According to SevenNet-0+D3(BJ) (machine-learned potential), Rb2GeSb2 [Ibam] has a volume of 39.4 Å³ per atom.
At the DFT (PBEsol) level, CsSn2Br5 [I4/mcm] (-3% uniaxial strain along [110]) (remark: doubtful) shows a harmonic mean of the directional hole effective masses of 1.594 mₑ.